PET-OMat-S (machine-learned potential) gives CoNiSi2 (Pmn21) a formation enthalpy of -0.5 eV atom⁻¹.
PBE gives TlBr (F-43m, cubic) (lattice fixed to that of TlCl) a direction-averaged hole mass m<sub>h</sub> (harmonic mean) of 1.228 m_0. Measurements on unstrained TlBr (cubic, Pm-3m) find a hole mass of 0.7 m_e (polaron).